- TaNbRu3 (Cmcm): r2SCAN+SOC density of states within about 0.2 eV of the Fermi level 0.607 states/eV per atom
- WReS3Te (P3m1), [0001], [1-100] shear strain component = +3.38%: r2SCAN+D3(BJ) density of states within about 0.2 eV of the Fermi level 0.383 states/eV per atom, energy relative to the unstrained cell 0.942 meV/atom, shear stress 0.433 GPa
- AlTe (Fm-3m), fixed GaTe cell: r²SCAN density of states within about 0.2 eV of the Fermi level 0.439 states/eV per atom, mean Fermi velocity 9.834 10⁵ m/s
- merenskyite (PdTe2), uniaxially strained by -0.75% along [0001]: DFT-LDA density of states within about 0.2 eV of the Fermi level 0.477 states/eV per atom, mean Fermi velocity 6.756 10⁵ m/s, energy relative to the unstrained cell 0.246 meV/atom, uniaxial stress, positive in tension -0.440 GPa
- MnPb2 (I4/mcm), [110], [001] shear strain component = +1.5%: GGA-PBEsol density of states within about 0.2 eV of the Fermi level 0.676 states/eV per atom, largest spin moment on one atom 3.518 μB, energy relative to the unstrained cell 0.369 meV/atom, shear stress 0.344 GPa
- Mo5NbRh2 (P-4m2): r2SCAN+SOC density of states within about 0.2 eV of the Fermi level 1.167 states/eV per atom
- delta-Pd2Al3, pressure: 1.5 GPa: r2SCAN+SOC density of states within about 0.2 eV of the Fermi level 0.214 states/eV per atom
- Zr2SbS (R3m): HSE12s+SOC density of states within about 0.2 eV of the Fermi level 0.495 states/eV per atom, mean Fermi velocity 5.457 10⁵ m/s